| compound | space group | method | V/N [Å3/atom] |
|---|---|---|---|
| trigonal Ni2HfZrS6 | P312, #149 | r2SCAN+rVV10 | 18.6 |
| ZrTi2Nb | Fm-3m | DFT-r2SCAN | 19.2 |
| orthorhombic Sr2ZnSiS5 | Pbca, #61 | DFT-r2SCAN | 23.2 |
| Sc2Au3P4 | P1 | r2SCAN+rVV10 | 19.7 |